First-principles data

r²SCAN gives Pd2Ag5Ga in Pbam a mean Bader basin volume (Pd) of 17.5 Å³, a mean Bader basin volume (Ag) of 16.5 Å³ and a mean Bader basin volume (Ga) of 13.4 Å³.

r2SCAN+rVV10 predicts that cubic Fr₂AgScBr₆ in Fm3̄m has a mean Bader basin volume (Fr) of 41.6 Å³, a mean Bader basin volume (Ag) of 19.4 Å³, a mean Bader basin volume (Sc) of 10.4 Å³ and a mean Bader basin volume (Br) of 36.0 Å³.

r²SCAN predicts that triclinic Zn₃(PO₄)₂ in P1̄ has a mean Bader basin volume (Zn) of 10.1 Å³, a mean Bader basin volume (P) of 2.7 Å³ and a mean Bader basin volume (O) of 13.7 Å³.

r²SCAN gives monoclinic SrAgF₄ in C2/m a mean Bader basin volume (Ag) of 16.4 Å³, a mean Bader basin volume (Sr) of 16.4 Å³ and a mean Bader basin volume (F) of 14.9 Å³.

r2SCAN+rVV10 predicts that triclinic NaAg₅Cl₁₂ in P1̄ has a mean Bader basin volume (Na) of 9.0 Å³, a mean Bader basin volume (Ag) of 16.9 Å³ and a mean Bader basin volume (Cl) of 28.4 Å³.

r2SCAN+rVV10 gives CsYbInSe3 in Cmcm a mean Bader basin volume (Cs) of 38.9 Å³, a mean Bader basin volume (Yb) of 16.7 Å³, a mean Bader basin volume (In) of 20.2 Å³ and a mean Bader basin volume (Se) of 39.0 Å³.

r²SCAN predicts that monoclinic La₄Ni₃C₅ in C2/m has a mean Bader basin volume (La) of 22.3 Å³, a mean Bader basin volume (Ni) of 16.4 Å³ and a mean Bader basin volume (C) of 12.8 Å³.

r²SCAN predicts that tetragonal FePd₂Pt in P4/mmm has a mean Bader basin volume (Fe) of 10.7 Å³, a mean Bader basin volume (Pd) of 15.2 Å³ and a mean Bader basin volume (Pt) of 16.7 Å³.

r²SCAN gives monoclinic TaPd₈Al₂ in C2/m a mean Bader basin volume (Ta) of 13.0 Å³, a mean Bader basin volume (Pd) of 17.2 Å³ and a mean Bader basin volume (Al) of 6.2 Å³.

r²SCAN gives cubic Ba₂LuOsO₆ in Fm3̄m a mean Bader basin volume (Ba) of 22.1 Å³, a mean Bader basin volume (Lu) of 11.2 Å³, a mean Bader basin volume (Os) of 10.5 Å³ and a mean Bader basin volume (O) of 12.8 Å³.

r²SCAN gives monoclinic Ni₆PtCu₂ in C2/m a mean Bader basin volume (Ni) of 10.7 Å³, a mean Bader basin volume (Pt) of 16.7 Å³ and a mean Bader basin volume (Cu) of 10.5 Å³.

r²SCAN gives orthorhombic YbAlPO in Pmc2₁ a mean Bader basin volume (Yb) of 17.3 Å³, a mean Bader basin volume (Al) of 4.9 Å³, a mean Bader basin volume (P) of 36.2 Å³ and a mean Bader basin volume (O) of 16.1 Å³.